Compound; Symmetry; Case; Method; Result
Sc2YN3; Immm; +1% uniaxial strain parallel to [100]; r2SCAN; "E_strained − E_unstrained 1.289 meV atom⁻¹; longitudinal stress in uniaxial tension (+) or compression (−) 3.520 GPa"
HfZr3O8; P1; -3% biaxial strain in the (001) plane; MACE-MPA-0+D3(BJ) (machine-learned potential); "E_strained − E_unstrained 24.22 meV atom⁻¹; average in-plane normal stress (+ tensile, − compressive) -10.72 GPa"
Ge2Si3C5; P3m1; (0001)-plane biaxial strain: +3%; GFN1-xTB (tight binding); "E_strained − E_unstrained 27.80 meV atom⁻¹; average in-plane normal stress (+ tensile, − compressive) 12.04 GPa"
Ti4LaSr2NaO12; P-42m; (001) in-plane biaxial strain of +1.6%, no out-of-plane cell relaxation; PET-OMat-S (machine-learned potential); "E_strained − E_unstrained 6.918 meV atom⁻¹; average in-plane normal stress (+ tensile, − compressive) 5.556 GPa"
Ru3CoNb2Ti2; Fmmm; (100)-plane biaxial strain: -0.75%; PET-OMat-S (machine-learned potential); "E_strained − E_unstrained 1.375 meV atom⁻¹; average in-plane normal stress (+ tensile, − compressive) -1.955 GPa"
SiGe; P3m1; uniaxial [0001] strain of +2%, laterally clamped; GFN1-xTB (tight binding); "E_strained − E_unstrained 3.983 meV atom⁻¹; longitudinal stress in uniaxial tension (+) or compression (−) 2.710 GPa"
NbWO4; Cmmm; +0.8% biaxial strain in the (001) plane; AM05; "E_strained − E_unstrained 2.544 meV atom⁻¹; average in-plane normal stress (+ tensile, − compressive) 4.381 GPa"
WMo; Ama2; +1.2% uniaxial strain along [010]; PBE; "E_strained − E_unstrained 1.787 meV atom⁻¹; longitudinal stress in uniaxial tension (+) or compression (−) 3.048 GPa"
hexagonal-diamond Ge; -; (10-10)-plane biaxial strain: +3.6%; PBEsol; "E_strained − E_unstrained 27.59 meV atom⁻¹; average in-plane normal stress (+ tensile, − compressive) 4.967 GPa"
SnSi; F-43m; (111) in-plane biaxial strain of -4.5%, no out-of-plane cell relaxation; PBE+D3; "E_strained − E_unstrained 56.16 meV atom⁻¹; average in-plane normal stress (+ tensile, − compressive) -7.918 GPa"
NbNaO3; R3m; (0001) in-plane biaxial strain of +2.4%, no out-of-plane cell relaxation; r2SCAN; "E_strained − E_unstrained 14.27 meV atom⁻¹; average in-plane normal stress (+ tensile, − compressive) 7.476 GPa"
Al4SbAs3; P-43m; (001) in-plane biaxial strain of +1.5%, no out-of-plane cell relaxation; PET-OMAD-S+D3(BJ) (machine-learned potential); "E_strained − E_unstrained 4.790 meV atom⁻¹; average in-plane normal stress (+ tensile, − compressive) 2.091 GPa"
Ga2CaP2; P6_3/mmc; (0001)-plane biaxial strain: +2.4%; PBE; "E_strained − E_unstrained 10.37 meV atom⁻¹; average in-plane normal stress (+ tensile, − compressive) 3.211 GPa"
GaCuSSe; Pmm2; (001)-plane biaxial strain: -1%; PET-OMAD-S+D3(BJ) (machine-learned potential); "E_strained − E_unstrained 1.095 meV atom⁻¹; average in-plane normal stress (+ tensile, − compressive) -0.911 GPa"
Al2Sc3N5; R-3m; (0001) in-plane biaxial strain of -4.5%, no out-of-plane cell relaxation; AM05; "E_strained − E_unstrained 82.93 meV atom⁻¹; average in-plane normal stress (+ tensile, − compressive) -32.07 GPa"
CuNaSe; P4/nmm; +1% uniaxial strain parallel to [110]; CHGNet 0.3.0 (machine-learned potential); "E_strained − E_unstrained 0.168 meV atom⁻¹; longitudinal stress in uniaxial tension (+) or compression (−) 0.286 GPa"
Sr2SnS4; Ama2; +1% uniaxial strain along [100]; r2SCAN; "E_strained − E_unstrained 0.305 meV atom⁻¹; longitudinal stress in uniaxial tension (+) or compression (−) 0.381 GPa"
WMo2Si6; C222; +0.8% uniaxial strain along [010]; PET-OMAD-S+D3(BJ) (machine-learned potential); "E_strained − E_unstrained 0.998 meV atom⁻¹; longitudinal stress in uniaxial tension (+) or compression (−) 3.005 GPa"
h-BN; P6_3/mmc; +0.5% uniaxial strain parallel to [1-100]; GFN1-xTB (tight binding); "E_strained − E_unstrained 0.543 meV atom⁻¹; longitudinal stress in uniaxial tension (+) or compression (−) 3.833 GPa"
akimotoite (MgSiO3); -; (0001)-plane biaxial strain: +3%; BLYP; "E_strained − E_unstrained 25.28 meV atom⁻¹; average in-plane normal stress (+ tensile, − compressive) 13.96 GPa"
rhombohedral perovskite CsGeCl3; -; (0001)-plane biaxial strain: -0.75%; SevenNet-l3i5 (machine-learned potential); "E_strained − E_unstrained 0.204 meV atom⁻¹; average in-plane normal stress (+ tensile, − compressive) -0.127 GPa"
Pb3Ge2Te5; R-3m; -2% biaxial strain in the (10-10) plane; PET-OMat-S (machine-learned potential); "E_strained − E_unstrained 5.473 meV atom⁻¹; average in-plane normal stress (+ tensile, − compressive) -1.360 GPa"
AlGa2P3; P3m1; -1% uniaxial strain parallel to [0001]; LDA; "E_strained − E_unstrained 1.028 meV atom⁻¹; longitudinal stress in uniaxial tension (+) or compression (−) -1.592 GPa"
MoWSe2Te2; P-6m2; (0001)-plane biaxial strain: -0.75%; PBE+D3(BJ); "E_strained − E_unstrained 1.587 meV atom⁻¹; average in-plane normal stress (+ tensile, − compressive) -1.490 GPa"